Q: What does r²SCAN+U give for Cr3LaO6 (#12)?
A: The volume is 12.7 Å³/atom.